DFT results

crystal & space group & method & work function Φ [eV] \\
\hline
Zr2CuGe4(170) surface & Cmcm & DFT (r2SCAN) & 4.31 \\